DFT results

Within r²SCAN, Ag2NaKO4 (Pmmn, #59) is found to have a shear modulus of 13 GPa and a Young's modulus of 34 GPa.
Within r2SCAN+U, CrMn2O6 (P42/mnm, #136) is found to have a shear modulus of 125 GPa and a Young's modulus of 321 GPa.
Within r²SCAN, CuEuSF (P4/nmm, #129) is found to have a shear modulus of 37 GPa and a Young's modulus of 97 GPa.
Cr2VP3 (P63/mmc, #194) was studied in r²SCAN, where its shear modulus equals 94 GPa and its Young's modulus equals 221 GPa.
NaGeH3 (R3m) was studied in r²SCAN, where its shear modulus equals 6 GPa and its Young's modulus equals 16 GPa.
AgRbO2 (Cmcm, #63) was studied in r²SCAN, where its shear modulus equals 14 GPa and its Young's modulus equals 36 GPa.
Bi2ZnBa (I4/mmm, #139) was studied in r2SCAN+rVV10, where its shear modulus equals 23 GPa and its Young's modulus equals 59 GPa.
Within r²SCAN, CsKHg2F6 (P4/mmm) is found to have a shear modulus of 13 GPa and a Young's modulus of 36 GPa.